DFT results

r²SCAN gives Nd2PtGe2 (I41/amd) a density of 8.82 g/cm³ and a states at Fermi level of 0.551 per eV per atom.
r2SCAN+D4 gives Ge3Sb2Se3 (No. 221) a density of 6.17 g/cm³, an energy above competing phases of 175 meV/atom and a states at Fermi level of 0.24 per eV per atom.
r2SCAN+rVV10 predicts that Be2ZnTe3 (No. 44) has a density of 5.34 g/cm³, an energy above competing phases of 9 meV/atom and a cohesive energy of 3.30 eV/atom.
r²SCAN predicts that Ba2Cu2Se3 (P1) has a density of 5.10 g/cm³, an energy above competing phases of 93 meV/atom and a cohesive energy of 4.12 eV/atom.
r²SCAN gives Sc2GaN3 (Pnma) a density of 4.09 g/cm³, an energy above competing phases of 385 meV/atom and a cohesive energy of 5.50 eV/atom.
r²SCAN predicts that BaSnSb2S6 (P-1) has a density of 4.12 g/cm³ and a cohesive energy of 3.61 eV/atom.
r2SCAN+rVV10 predicts that SrGePN3 (Pna21) has a density of 4.81 g/cm³, an energy above competing phases of 93 meV/atom and a cohesive energy of 4.84 eV/atom.
r²SCAN gives MoBaS3 (No. 62) a density of 4.85 g/cm³ and a cohesive energy of 4.68 eV/atom.
r2SCAN+rVV10 gives MnSc2O5H (No. 1) a density of 3.91 g/cm³, an energy above competing phases of 59 meV/atom and a cohesive energy of 6.07 eV/atom.
r2SCAN+rVV10 predicts that InTe2 (No. 1) has a density of 5.75 g/cm³, an energy above competing phases of 24 meV/atom and a cohesive energy of 2.88 eV/atom.
r²SCAN predicts that Ca4N2ClF (No. 166) has a density of 2.95 g/cm³, an energy above competing phases of 6 meV/atom and a cohesive energy of 4.55 eV/atom.
Experiment gives Ni2SiO4 (Fd-3m) a density of 5.35 g/cm³ (spinel, 298 K, X-ray). r2SCAN+U gives Ni2SiO4 (Fd-3m) a density of 5.32 g/cm³ and an energy above competing phases of -7 meV/atom.